First-principles data

[HSE06 on r²SCAN+rVV10 geometries] AbbA–CaaC–AbbA–BccB-stacked 4L GaS, site order: bottom to top, uppercase = anion (remark: not checked against measurements): share of the conduction band minimum on layer 1 from the bottom = 9 %, share of the conduction band minimum on layer 2 from the bottom = 38 %, share of the conduction band minimum on layer 3 from the bottom = 38 %, share of the conduction band minimum on layer 4 from the bottom = 16 %